{"compound": "cubic GaAs", "method": "optB88-vdW", "computed bandgap energy [eV]": 0.1, "measured": "band gap 1.42 eV (cubic, direct)"}
{"compound": "C15 ZrZn2", "method": "vdW-DF-cx", "Zr spin moment [Bohr magnetons]": 0.49}